| compound | space group | theory | remark | mixing energy relative to VRhZn and VRhIn in the P4/nmm structure [meV atom⁻¹] |
|---|---|---|---|---|
| V4Rh4Zn3In | I4mm | PBEsol | doubtful: the cell and its end members may not have kept one structure | 34.82 |